First-principles data

At the rev-vdW-DF2 level, the band of the O-H stretch of hydrogen-bonded OH bonded to Si (mixed with the O-H stretch of hydrogen-bonded OH bonded to Ge; the lower in wavenumber of 2 such; one mode per cell) at the reacting site before the step Ge-O-H* + HfCl4 → Ge-O-HfCl3* + HCl (earlier: GeCl4 binds at O-H and loses Cl as HCl, then H2O replaces the grafted group's Cl with OH, releasing HCl (three times)) on Q³ α-cristobalite SiO2(101) surface (4.9 SiOH nm⁻²) (1.6 nm² surface cell) (remark: such values missed their lab check in r2SCAN+rVV10) shows a vibrational frequency in the harmonic approximation of 3295 cm⁻¹.

At the r2SCAN molecular dynamics level, one impact of a neutral 50 eV Ar atom on partially F-substituted H–Si(111), one H per top Si atom before 7.8 H→F exchanges per nm² (normal incidence, impact parameter 1.72 Å to F (1.6 Å above the top) and 1.72 Å to Si (at the top), slab at 0 K, depths below the host's highest atom, negative above it) (remark: one trajectory, not a mean) shows a change in potential energy ΔU at t = 27.7 fs of 23.44 eV, a change in potential energy ΔU at t = 28.7 fs of 24.59 eV, a change in potential energy ΔU at t = 115.2 fs of 34.70 eV, a change in potential energy ΔU at t = 212.3 fs of 28.68 eV, a change in potential energy ΔU at t = 338.3 fs of 25.89 eV and a change in potential energy ΔU at t = 506.3 fs of 23.28 eV.